First-principles data

r²SCAN, for the best-conducting or the mean polarisation predicts that CaN2Ta (space group R-3m) has a threshold energy for interband transitions to give ε″ = 1 (most conductive or averaged polarisation) of 0.61 eV and a lowest plasmon excitation energy (polarization-averaged or polarized along the best-conducting direction) of 1.94 eV.
r²SCAN+rVV10 gives Cs4F10Na2O2Y2 (space group Immm) a volume per atom of 18.6 Å^3/atom.